SiH2Cl2 adsorbed on chlorinated rutile TiO2(110), with 2.6 terminal Cl and 2.6 bridging Cl per nm², coverage 0.87 per nm², intact by r²SCAN+rVV10 (remark: at best metastable, as a reacted form is lower in r2SCAN+rVV10) -> distortion energy of the surface on adsorption 0.07 eV, adsorbate preparation energy 0.01 eV, interaction energy of the deformed adsorbate and surface -0.80 eV, E_ads,nl (nonlocal dispersion part of the adsorption energy) -0.41 eV, ZPE change on adsorption 0.03 eV, highest-frequency harmonic mode of the adsorbate 2320 cm-1
gas-phase reaction Ge(NMe2)3(OiPr) → Ge(NMe2)2(OiPr) + NMe2 by ωB97M-V//PBE0-D3(BJ) (remark: not checked against measurements) -> bond dissociation energy at 298 K (as an enthalpy) 311.1 kJ mol⁻¹, Gibbs energy change on reaction at 298 K and 1 bar 248 kJ mol⁻¹, Gibbs energy change on reaction at 500 K and 1 bar 206 kJ mol⁻¹, Gibbs energy change on reaction at 700 K and 1 bar 164 kJ mol⁻¹
tetragonal GeO2, substitutional Al impurity at the Ge site (AlGe) by DD-RSH-CAM (remark: a lower state may be missing; a further charge may be stable; this method missed its lab check) -> highest stable defect charge state 1 e, lowest stable charge state -1 e
the third transition state in the aqueous cleavage of the Ge-Si bond of Ge(OH)3-SiH3 (a cluster model of SiGe) by HF, 3 further explicit waters, etchant at 1 mol/L, associative path; at this point: 2 H transfers by ωB97M-V/SMD//B3LYP-D4 -> IAO charge on the central Ge atom 1.86 e, IAO-derived partial atomic charge on the Si being displaced -0.09 e
clean Mo(110), FC6H4NH2 adsorbed, supercell area 1.12 nm², p_gas = 10 Pa by transition-state theory on rev-vdW-DF2//r²SCAN+rVV10 (remark: this method missed its lab check on desorption) -> log₁₀ of the equilibrium fractional surface coverage of the undissociated molecule at 250 °C, reactions excluded 0.0
amorphous indium gallium zinc oxide with an atomic ratio of In:Ga:Zn = 1:1:2, Ga atom (neighbours O at 1.83, 1.83 and 1.85 Å; nearest metal Zn at 2.88 Å; 1.82 Å from the defect) with the most spin in its sphere at an O vacancy (charge +1; the missing O was bonded to 1 In and 2 Ga; nearest metals Ga at 1.8 Å, Ga at 1.8 Å, In at 2.3 Å, Zn at 3.1 Å and Ga at 3.4 Å) by HSE06 on r²SCAN geometries (remark: a learned potential made the glass; this form is never the stable one in HSE06) -> s-like net spin within the atom's PAW radius 0.046 electrons, p contribution to the atom's net spin in its projector augmented-wave (PAW) sphere 0.071 electrons, d spin density integrated over the atom's PAW sphere 0.013 electrons
the gas-phase reaction GaH2 → GaH + H by CCSD(T)//PBE0-D3(BJ) (remark: not checked against measurements) -> bond dissociation energy at 298 K (as an enthalpy) 158.3 kJ mol⁻¹
gaseous Hf(MeCp)(NMe2)2, name: bis(dimethylamido)(methylcyclopentadienyl)hafnium by binary-encounter-Bethe (BEB) theory on Hartree-Fock orbitals with an ωB97M-V threshold (remark: not checked against measurements; Hartree-Fock's electronic state may differ from DFT's) -> σ_ion (total, electron impact, 50 eV) 32.2 Å², σ_ion (total, electron impact, 70 eV) 33.9 Å², σ_ion (total, electron impact, 100 eV) 32.9 Å², σ_ion (total, electron impact, 200 eV) 26.0 Å², σ_ion (total, electron impact, 500 eV) 15.2 Å², σ_ion (total, electron impact, 1000 eV) 9.20 Å²